DFT results

According to r²SCAN with spin–orbit coupling, paracostibite CoSbS (remark: The undoped crystal's own electrons and holes change the coefficient by 10 μV/K or more up to 10¹⁹ per cm³ at 600 K and up to 10²⁰ at 900 K, and the second set's often at heavier doping and lower temperature too. Those values, of which some even have their sign reversed, hang on the gap, and on giving electrons and holes the same relaxation time. r2SCAN usually makes a gap too narrow. HSE06 gives these bands a gap of 1.32 eV) has a ni at room temperature of 5.4e+14 cm^-3, a ni at 600 K of 8.2e+17 cm^-3 and a ni at 900 K of 1.3e+19 cm^-3.